First-principles data

| formula | space group | system | method | remark | result | experiment |
|---|---|---|---|---|---|---|
| MgTiV₂O₈ | P-1 | - | r²SCAN+U, of the electrons alone, at long wavelengths | - | birefringence Δn 0.271; real part of the refractive index 2.264 | - |
| TlHg3Cd3SnSb3Se12 | R3 | - | r²SCAN+rVV10 | - | V/N 30.3 Å^3/atom | - |
| HfSBr | R3m | - | r²SCAN+rVV10 | - | rigidity modulus 22 GPa; Young's modulus E 57 GPa | - |
| HfCu | P4/nmm | - | G₀W₀@r²SCAN | - | excited-electron lifetime at 2 eV from one-shot GW 9.6 fs; electron IMFP at 2 eV (G0W0) 3.0 nm; electron IMFP at 5 eV (G0W0) 0.7 nm; hot-hole lifetime at 2 eV (G0W0) 6.3 fs; hole λ_inel (2 eV, G₀W₀) 1.8 nm | - |
| TlAl3As4 | I-42m | - | r²SCAN+rVV10 | - | magnetization M 0.00 Bohr magnetons per atom | - |
| HgZnI₄ | I4₁cd | - | r2SCAN | - | incompressibility 6 GPa | - |
| Ag₂SiTe₃ | Cmc2₁ | temperature: 600, bands: hse06, carriers: holes, doping: 19 | r²SCAN's bands fitted to HSE06's (with spin-orbit coupling) | - | E_g used (HSE06+SOC) 1.12 eV | - |
| CaAgCdO₃ | P-1 | - | r2SCAN | - | rigidity modulus 44 GPa; Young's modulus E 116 GPa | - |
| LuHg₂ | P6/mmm | - | r2SCAN | - | calculated energy band gap 0.00 eV | - |
| cubic boron monoarsenide | F-43m | gap: HSE06, wavelength: 589, thickness: 500 | r2SCAN | - | calculated Kane energy E_P of the lowest direct interband transition 12.70 eV | - |
| ZnAlON | Pca2₁ | - | DD-r²SCANH with spin-orbit coupling | - | calculated energy band gap 4.63 eV | - |
| KNa₃Mg₂Si₂S₈ | P222 | - | r²SCAN+rVV10 | - | V/N 20.6 Å^3/atom | - |
| NiAlSi | Ima2 | - | r2SCAN | - | formation energy per atom -0.35 eV/atom | - |
| KNaSn₂Sb₂ | P3m1 | temperature: 300, bands: hse06, carriers: electrons, doping: 19 | strained cells' stresses (r²SCAN+rVV10) | - | longitudinal modulus used as AMSET input 48 GPa | - |
| PdH (palladium monohydride) | Pbam | - | r2SCAN | - | ω_log (r2SCAN) 30.7 meV; λ_L (clean limit, r2SCAN) 48 nm; coherence length ξ of the defect-free superconductor calculated with the r2SCAN functional 5522 nm; r2SCAN-calculated λ × mean-squared phonon energy 1935 meV² | - |
| W₂MoReC₄ | Amm2 | - | r²SCAN, with independent particles | - | film extinction coefficient at 365 nm 2.41; refractive index n of the film at 365 nm 4.02 | - |
| Sr₃Ca₂LuAlSn₅O₁₈(011) | P2₁/m | - | r2SCAN | - | ionization potential (IP) 4.79 eV | - |
| CaCuO2 | P4/mmm | - | r²SCAN+U, with HSE06's ε∞ | - | highest optical phonon frequency for q → 0 including the nonanalytic term 715 cm-1; static birefringence 0.06 | - |
| Zn₁₁(CN₂)₁₀(OH)F | Imm2 | - | r²SCAN+rVV10 | - | formation energy per atom -0.30 eV/atom | - |
| Li₂HfTiRh₂GeSi | R3m | temperature: 900, bands: hse06, carriers: holes, doping: 19 | strained cells' levels (r²SCAN, without spin-orbit coupling) | - | hole deformation potential 1.7 eV | - |
| spinel zinc iron oxide | - | - | r²SCAN+U | - | mass density 5.31 g cm⁻³; energy relative to the most stable decomposition products 0 meV/atom | density 5.33 g/cm³ (spinel, X-ray density) |
| SrPb₃Dy₂Ta₂O₁₂ | P2₁ | temperature: 300 | r2SCAN | - | highest principal lattice thermal conductivity (LTC) at 300 K from an r2SCAN phonon BTE calculation 1.39 W/(m·K); average LTC at 300 K excluding isotope scattering, from r2SCAN Boltzmann transport calculations 1.27 W/(m·K); four-phonon scattering fraction for heat-carrying modes at 300 K from the Boltzmann transport equation with r2SCAN 13.7 %; r2SCAN BTE mean free path Λ_50 at 50% thermal conductivity accumulation at 300 K 24.9 nm; lattice contribution to the thermal conductivity along a at 300 K (Boltzmann transport, r2SCAN functional) 1.32 W/(m·K); κ_lat,b (300 K, BTE, r2SCAN) 1.19 W/(m·K) | - |
| RhTe2 | Pnnm | - | r²SCAN, for the best-conducting or the mean polarisation | above a zero of ε1 at 1.21 eV that is too damped to count | lowest plasmon energy for the electric field along the most conductive direction or averaged over directions 18.42 eV | - |
| Ba₄In₂Te₂Se₅ | P4/mbm | - | r²SCAN+rVV10 | - | lattice contribution to the thermal conductivity along a at 300 K (Boltzmann transport, r2SCAN functional) 1.02 W/(m·K); κ_lat,b (300 K, BTE, r2SCAN) 1.02 W/(m·K); lattice thermal conductivity along the c axis at 300 K (BTE, r2SCAN) 1.00 W/(m·K); r2SCAN BTE mean free path Λ_50 at 50% thermal conductivity accumulation at 300 K 19.6 nm; average LTC at 300 K excluding isotope scattering, from r2SCAN Boltzmann transport calculations 1.02 W/(m·K); four-phonon scattering fraction for heat-carrying modes at 300 K from the Boltzmann transport equation with r2SCAN 9.0 % | - |
| CaAl₂SiS₆ | Cccm | - | r2SCAN | - | formation energy per atom -1.34 eV/atom | - |
| Ta₈MoGa₂Sn(331) | Cccm | - | r2SCAN | - | specific surface energy 2.10 J m⁻² | - |
| Cd₂TiNbO₆ | R-3 | - | r²SCAN with independent particles and HSE06's gap, where absorption reaches 1 per μm | by direct transitions alone, 0.07 eV above the indirect gap | photon energy at α = 1 × 10⁴ cm⁻¹ 3.07 eV | - |
| Ag₃Zn₅Al₃ | P3m1 | - | r2SCAN | - | majority-minus-minority spin polarisation of the current 0.00 %; smallest principal plasma frequency 6.76 eV; largest principal value of the plasma frequency tensor 7.30 eV; ρλ product 11.2 10⁻¹⁶ Ω m²; resistivity–mean free path product along the most favorable axis 11.0 10⁻¹⁶ Ω m²; highest ρλ among the transport axes 11.7 10⁻¹⁶ Ω m² | - |
| GdNb₃O₆ | P6₃22 | - | r2SCAN | the magnetic order is undecided | maximum local magnetic moment 6.86 μB; saturation magnetic polarisation J_s 0.63 T; energy of the lowest non-ferromagnetic order relative to the ferromagnetic state 0.0 meV per magnetic atom | - |
| LuCu | Pm-3m | wavelength: 555, thickness: 10 | PBEsol | - | minimum ħω_p over polarizations 5.52 eV; intermediate-to-maximum principal plasma frequency ratio 1; reflectivity at 555 nm 43 %; Q_LSP (−ε′/ε″) at 555 nm 0.22; L* 73; a* (+ red, − green) 11 | - |
| SrHg₃Ti₄O₁₂ | C2/m | - | Meep, on r²SCAN with the gap of HSE06 | - | zone efficiency of a planar lens at 532 nm 57 % | - |
| Te3Se3 | R-3 | - | r²SCAN+rVV10 | - | mass density 5.56 g cm⁻³; energy relative to the most stable decomposition products 25 meV/atom; cohesive energy per atom 2.59 eV/atom | - |